Calculated properties

- GdTi6Sn4 (R-3m): DFT-r2SCAN field gradient Vzz (Gd) -7.09 ×10²¹ V/m², field gradient's asymmetry (Gd) 0.00, quadrupole coupling size (Gd) 218 MHz, highest NQR line (Gd) 109 MHz, field gradient Vzz (Ti) -3.03 ×10²¹ V/m², field gradient's asymmetry (Ti) 0.12
- Ra2Eu(BO3)2 (C2/m): DFT-r2SCAN volume 15 Å³/atom
- CsXeF7 (P2_13, no. 198): DFT-r2SCAN energy above hull 0.0 meV/atom, cohesive energy 2.07 eV/atom, density 4.26 g/cm³, formation energy with spin-orbit coupling -1.304 eV/atom
- HfCoIrGa (F-43m, no. 216): DFT-r2SCAN largest spin moment within a sphere 1.47 μB
- 5H-CaAlSi (P-6m2): DFT-r2SCAN wavelength (dip in reflectance) 420 nm, reflectance (dip in reflectance) 37 %
- Ta2IrAu (P4/mmm, no. 123): DFT-r2SCAN states at Fermi level with spin-orbit coupling 0.72 per eV per atom
- NbPd2Pt9 (P4/mmm, no. 123): DFT-r2SCAN resistivity times mean free path along worst axis 12.0 ×10⁻¹⁶ Ω m²
- Eu2AsI (R-3m, no. 166): r²SCAN+rVV10 interband ε2 (0.5 eV) 13, interband ε2 (0.75 eV) 8.2, interband ε2 (1 eV) 5.1, interband ε2 (1.25 eV) 3.0, interband ε2 (1.5 eV) 1.9, interband ε2 (2 eV) 3.0